DFT results

HSE06 run on HfO2 (Pca21), Sr on Hf's site next to interstitial H, charge 0, spin 1/2, about C1 symmetry, nucleus: O with 1 O at 2.06 Å and 4 Hf at 2.18 to 2.32 Å, 2.06 Å from the atom with the most spin (remark: this charge is never the stable one; the electron may be partly the host's own) finished: principal ¹⁷O hyperfine value (smallest in size) = -19.6 MHz, principal ¹⁷O hyperfine value (middle in size) = -20.1 MHz, principal ¹⁷O hyperfine value (largest in size) = -198 MHz, core-polarization part of the isotropic ¹⁷O hyperfine coupling = 50.7 MHz